Computed values

PBEsol on HSE06 geometries predicts that Be on Al's site next to Sc on Al's site in wurtzite AlN [P63mc] (charge +1, spin 1, about C1 symmetry, nucleus: Al with 4 N at 1.85 to 1.94 Å, 3.81 Å from the atom with the most spin) (remark: not a gapped ground state in this method) has a quadrupole coupling constant C_Q(²⁷Al) of 6.15 MHz and a spin-up minus spin-down electron count in the atom's Voronoi cell of 0.001 electrons.